formula; space group; case; method; remark; E_surf [J m-2]; measured
NbAs2; C2/m; (010) slab, film thickness 3.4 Å; PBEsol; doubtful: it includes the strain energy of another functional's geometry; 1.43; -
Pd2SnGe; Pmn21; (100) surface, 5.4 Å film; SevenNet-0 (machine-learned potential); -; 0.79; -
zincblende CdO; -; (110) slab, film thickness 9.1 Å; PET-OMAD-S (machine-learned potential); -; 0.83; CdO (Fm-3m): mean surface energy = 0.5 J/m² (rough surface enthalpy from heat of dissolution of powder, heat of solution calorimetry)
AlScN2; R-3m; (11-20) slab, film thickness 6.1 Å; PBE; -; 2.34; -
Ru2SrAs2; I4/mmm; (100) slab, film thickness 8.3 Å; PBE; doubtful: it includes the strain energy of another functional's geometry; 1.40; -
AgNi; P-6m2; (11-20) slab, film thickness 9.6 Å; PET-OMat-S (machine-learned potential); -; 1.02; -
PtIrGeSi; Pmc2_1; (010) slab, film thickness 12.2 Å; PET-OMAD-S (machine-learned potential); -; 2.07; -
alpha-Co; P6_3/mmc; (0001) slab, film thickness 11.9 Å; PBEsol; -; 2.52; Co (β (HCP), P63/mmc): mean surface energy = 2.1 J/m²
Zr5C2N3; C2/m; (100) slab, film thickness 3.6 Å; PET-MAD-S 1.6 (machine-learned potential); -; 2.12; -
PtTe; R-3m; (10-11) slab, film thickness 10.1 Å; PW91; doubtful: it includes the strain energy of another functional's geometry; 0.80; -
HgCd2S2Se; P3m1; (11-20) slab, film thickness 8.5 Å; PET-OMat-S (machine-learned potential); -; 0.24; -
CuCo; C2/m; (100) slab, film thickness 4.1 Å; PBE; -; 1.57; -
AlGaInAs3; P3m1; (11-20) slab, film thickness 4.2 Å; PBE; -; 0.42; -
w-BN; P6_3mc; (10-10) slab, film thickness 13.3 Å; PBEsol; doubtful: it includes the strain energy of another functional's geometry; 2.28; -
Cd3Zn3TeS2Se3; P31m; (10-10) surface, 6.3 Å film; PET-OMAD-S (machine-learned potential); -; 0.34; -
MoW; Imma; (001) slab, film thickness 13.5 Å; PBE; -; 3.03; -
C54-TiSi2; -; (100) slab, film thickness 6.0 Å; SCAN; doubtful: it includes the strain energy of another functional's geometry; 2.24; -
AlGaScN3; P3m1; (11-20) slab, film thickness 7.6 Å; PBEsol; doubtful: it includes the strain energy of another functional's geometry; 2.59; -
CuAl2-type In2Ag; -; (101) slab, film thickness 11.1 Å; PW91; doubtful: it includes the strain energy of another functional's geometry; 0.52; -
CdZn4Se5; R3m; (11-20) surface, 4.0 Å film; PET-OMat-S (machine-learned potential); -; 0.21; -
WCrSi4; C2/m; (100) surface, 15.3 Å film; PBE; doubtful: it includes the strain energy of another functional's geometry; 2.36; -
Ga2AlP3; Imm2; (100) surface, 11.7 Å film; PET-MAD-S 1.6 (machine-learned potential); -; 0.93; -
hexagonal Ni2P; -; (10-10) slab, film thickness 10.1 Å; LDA; doubtful: it includes the strain energy of another functional's geometry; 1.67; -
beta-Ga2Se3; Cc; (010) slab, film thickness 5.8 Å; LDA; doubtful: it includes the strain energy of another functional's geometry; 0.50; -